Calculations on a manganese-for-indium substitution in bixbyite In₂O₃ (charge 0, spin 2, on the In site with 6 O at a mean 2.19 Å, about C2 symmetry, nucleus: In with 6 O at 2.14 to 2.25 Å, 3.39 Å from the atom with the most spin, mean of 2 alike) with DD-PBE0 on HSE06 geometries (remark: the isotropic part lacks core polarization) yield a Fermi contact hyperfine parameter a of ¹¹⁵In of 7.64 MHz and an axial hyperfine parameter b for indium-115 (with A∥ = a + 2b) of 0.50 MHz.

With DD-PBE0 on HSE06 geometries, we obtain for a zinc-on-gallium antisite defect neighboring hydrogen in an interstitial position in InGaZnO₄ (P2/m) (Ga and Zn ordered in rows, charge +1, spin 1/2, about C1 symmetry, nucleus: In with 6 O at 2.15 to 2.24 Å, 4.66 Å from the atom with the most spin) (remark: the isotropic part lacks core polarization) a Fermi contact hyperfine parameter a of ¹¹⁵In of -22.9 MHz and an axial hyperfine parameter b for indium-115 (with A∥ = a + 2b) of 0.48 MHz.